DFT results

Task: estimate the r2SCAN result for Nb substituting for Al at the unstable stacking fault for 1/6[11-2] slip on (111) in cubic Al (Fm-3m, No. 225) (remark: not checked against measurements; the reference site may not be converged).
Answer: segregation energy (on the site nearest the fault plane, negative if bound) -0.065 eV and change in the fault energy per 1% of sites (estimated for a dilute random solution) -3.0 mJ/m²

Q: What does HSE06 on r2SCAN geometries give for Ti on Ga's site at the I1 stacking fault on (0001) in GaN (P63mc) (charge +1) (remark: not checked against measurements)?
A: The segregation energy (on the site nearest the fault plane, negative if bound, from the side of the polar fault on which the guest's energy is lower) is 0.031 eV and the segregation energy (on the lowest site near the fault, negative if bound, from the side of the polar fault on which the guest's energy is lower) is 0.001 eV.

Q: What does PBEsol on r2SCAN geometries give for Al-site Ga at the (111) superlattice intrinsic stacking fault in cubic Al3Sc (Pm-3m, No. 221) (R = 1/3[-1-12]) (remark: not checked against measurements)?
A: The segregation energy (on the site nearest the fault plane, negative if bound) is -0.011 eV.

Task: estimate the rev-vdW-DF2 result for I in place of one Si atom in the top plane of the Si-terminated MnP-type RhSi(011) surface (cell edges b₀ < a₀ < c₀, I sits off the site in the optimized structure) (remark: this method missed its lab check on pure metals; reference state: a whole plane shifted sideways, so it may depend on the slab's size).
Answer: segregation energy (from the like site 4.2 Å deep, negative if this site is favored) -3.22 eV

Q: What does PBEsol on r2SCAN geometries give for Zn substituting for Rh at the unstable stacking fault for 1/6[11-2] slip on (111) in cubic Rh (Fm-3m, No. 225) (remark: not checked against measurements)?
A: The segregation energy (on the site nearest the fault plane, negative if bound) is -0.127 eV.

Task: estimate the HSE06 on r2SCAN geometries result for Al-site Mg at an IDB* on the (10-10) plane in hexagonal AlN (P63mc, No. 186) (charge state -1) (remark: not checked against measurements).
Answer: segregation energy (on the site nearest the fault plane, negative if bound) -0.077 eV

Task: estimate the r2SCAN+rVV10 on rescaled rev-vdW-DF2 geometries result for one ruthenium atom incorporated on the cobalt sublattice of CoSi at 3.0 Å below the Co/Si-terminated (100) face (remark: the same calculation in rev-vdW-DF2 missed its lab check on pure metals; the slab may have a lower magnetic state).
Answer: segregation energy (from the like site 4.3 Å deep, negative if this site is favored) -0.12 eV

Q: What does r2SCAN (VASP) give for Bi_Si at the ESF on the (111) plane in cubic Si (Fd-3m, No. 227) (q = 0, including its carrier, as in heavily doped material) (remark: not checked against measurements)?
A: The segregation energy (on the site nearest the fault plane, negative if bound) is -0.011 eV and the segregation energy (on the lowest site near the fault, negative if bound) is -0.042 eV.

Task: estimate the RPBE on r2SCAN geometries result for Mg on Ru's site at the antiphase boundary on (110) in RuAl (Pm-3m) (with a shift of 1/2[1-11], after sliding sideways from the ideal structure) (remark: not checked against measurements).
Answer: segregation energy (on the site nearest the fault plane, negative if bound) 0.179 eV and segregation energy (on the lowest site near the fault, negative if bound) -0.005 eV

Task: estimate the r2SCAN result for carbon on an arsenic site at an antiphase domain boundary lying on (110) in cubic AsIn (F-43m, No. 216) (after a lateral shift from the ideal structure, charge state -1) (remark: not checked against measurements; the reference site may not be converged).
Answer: segregation energy (on the site nearest the fault plane, negative if bound) -0.039 eV and segregation energy (on the lowest site near the fault, negative if bound) -0.061 eV

Task: estimate the PBEsol on r2SCAN geometries result for Nb substituting for Ru at the (10-11) coherent twin boundary in hexagonal Ru (P63/mmc, No. 194) (remark: not checked against measurements; the reference site may not be converged).
Answer: segregation energy (on the tighter site in the fault plane, negative if bound) 0.211 eV and segregation energy (on the lowest site near the fault, negative if bound) -0.407 eV

Q: What does HSE06 on r2SCAN geometries give for tellurium on an arsenic site at an antiphase domain boundary lying on (110) in cubic AlAs (F-43m, No. 216) (after a lateral shift from the ideal structure, charge state +1) (remark: not checked against measurements; the reference site may not be converged)?
A: The segregation energy (on the site nearest the fault plane, negative if bound) is 0.162 eV and the segregation energy (on the lowest site near the fault, negative if bound) is 0.000 eV.